First-principles data

crystal	case	theory	remark	result
amorphous Ga-Zn oxide (Ga:Zn = 5:1)	Ga atom (bonded to 5 O; to 4 O without the defect; 3.62 Å from the defect) at an O vacancy holding one H (charge +1; as H on metal; the missing O was bonded to 3 Ga; nearest metals Ga at 1.7 Å, Ga at 1.8 Å, Ga at 2.6 Å, Ga at 3.3 Å and Ga at 3.4 Å)	LAK on r²SCAN geometries	such values missed their lab check; a learned potential made the glass; includes a lasting rearrangement of the glass	quadrupole coupling C_Q of ⁷¹Ga -20.9 MHz
interstitial O near the interface of amorphous Al2O3 on amorphous In3GaZn2O8	1.5 Å into the amorphous Al2O3 from interface 2, bonded to 2 O at charge +2, bonded to 2 Al + 1 Ga at charge -2	HISS	one site in one model; not converged with the cell's size; its depth differs with its charge; the same calculation in HSE06 missed its lab check	effective correlation energy U (charge +1) 0.56 eV